DFT results

With r²SCAN+rVV10, we obtain for the (1 0 -2) surface plane of Bi2Sn5O13 [P-1] a surface energy of 1.22 J/m2. Calculations on the (0 0 1) surface plane of Mg2Ni2Ta2O9 [Pbcn] with r²SCAN+U yield a surface energy of 1.39 J/m2. Calculations on the (3 1 0) surface plane of Ni4SnSb12 [Im-3] (non-spin-polarized) with DFT-r2SCAN yield a surface energy of 0.45 J/m2. With DFT-r2SCAN, we obtain for the (1 1 6) surface plane of r-TiAl2 a surface energy of 1.63 J/m2.